Calculated properties

Compound, Space group, Functional, Linear pressure coefficient of E_g [meV/GPa], Theoretical band gap volume deformation potential [eV], "Theoretical direct band gap deformation potential ∂E_g,dir/∂ln V [eV]", Bulk modulus −V(∂P/∂V) [GPa]
1:2 ordered perovskite Ba3CaNb2O9, -, r2SCAN, 10.1, -1.31, -2.15, 130
monoclinic NiGeS3, C2/m, r2SCAN+rVV10, -58.9, 1.30, 0.40, 22.0